Computed values

FrK2Au3Bi2 [R-3m, rhombohedral]; GGA-PBEsol; harmonic mean of the directional hole effective masses: 0.267 m_e; GH: 10.79 GPa; Hill-averaged Young's modulus: 27.57 GPa; C11: 31.84 GPa; C12: 14.26 GPa; C13: 14.96 GPa
In2Al3P2As3 [Imm2]; GGA-PBEsol; harmonic mean of the directional hole effective masses: 0.204 m_e; GH: 35.43 GPa; Hill-averaged Young's modulus: 91.02 GPa; Poisson's ratio (Hill): 0.285; hardness (Vickers, empirical estimate): 5.350 GPa
NaAg11Sb4O16 [P2, monoclinic]; HSE; harmonic mean of the directional hole effective masses: 2.166 m_e
Ga2TeSe [P3m1, trigonal]; rev-vdW-DF2; harmonic mean of the directional hole effective masses: 0.193 m_e
Mg2TaN3 [C2/m]; DFT-LDA; harmonic mean of the directional hole effective masses: 0.501 m_e
cadmium monosulfide (CdS) [Cm, monoclinic]; GGA-PBEsol; harmonic mean of the directional hole effective masses: 0.314 m_e [expt.: CdS (phase not stated): hole mass 0.8 m_e (weighted average)]
Al2S2Se [C2/m, monoclinic]; r2SCAN+D3(BJ); harmonic mean of the directional hole effective masses: 0.656 m_e
In2S2Se [R-3m, rhombohedral]; r2SCAN+D3(BJ); harmonic mean of the directional hole effective masses: 0.725 m_e